According to LDA (VWN), PbCdTe2 [P-4m2, No. 115] has a computed band gap E_g of 0.5 eV.
At the rVV10 level, Sn5PbSe8 [C2/m] shows a mean atomic volume of 28 Å³ per atom.
According to DFT (PBEsol), Rb2TlTb3S6 [C2/m] (at 0.5 GPa) has a maximum distance from Tl to its first-shell neighbors of 3.218 Å and a volume change of -1.066 %.
At the SevenNet-0+D3(BJ) (machine-learned potential) level, ZnCdH4F8 [F222, No. 22] shows a lowest zone-center optical phonon frequency (negative if imaginary) of 55.37 1/cm.
According to DFT-LDA, Hf3V3GeSi2 [P-62m, No. 189] has a density of states within about 0.2 eV of the Fermi energy of 1.108 states/eV per atom, a spin polarization around the Fermi energy of 27.14 % and a maximum atom-resolved spin moment of 0.288 μB.
At the HISS level, C6H4ClNO2 [P-1, No. 2] (pressure: 3 GPa) shows an electron effective mass of 1.08 m_0.
At the DFT (r2SCAN) level, FeCu2Al4 [R3m] (R3m order with 50% unlike pairs) (remark: doubtful: the average over energy may be far from the value at the Fermi level itself, and can even change the other way) shows a density of states within about 0.4 eV of the Fermi energy of 0.382 states/eV per atom.
At the DFT-LDA level, In5AlP4Sb2 [P3m1, No. 156] (remark: doubtful: it includes the strain energy of another functional's geometry) shows a formation enthalpy of -0.2 eV/atom.
At the hybrid DFT (HSE06) level, K4Cu2AsSb [Amm2, No. 38] (-2% [100] uniaxial strain) shows a mean atomic volume of 31 Å³ per atom.
At the DFT (PBEsol) level, NbPt6Ga [P4/mmm, No. 123] (remark: without LO-TO splitting) shows a top zone-centre optical mode of 218 1/cm.
According to DFT (r2SCAN), Bi2FeScO6 [P4/mmm, No. 123] (remark: doubtful) has a density of states within about 0.2 eV of the Fermi energy of 0.387 states/eV per atom, a spin polarization around the Fermi energy of -77.94 % and a maximum atom-resolved spin moment of 1.848 μB.
According to DFT (r2SCAN), MnZnS2 [P3m1, No. 156] (AFM, alternating (0001) planes) has a mean atomic volume of 21 Å³ per atom.